{"compound": "hexachlorobenzene (C6Cl6)", "system": "+0.5% equibiaxial strain in (100)", "method": "HSE06+D3", "calculated band gap [eV]": 4.64}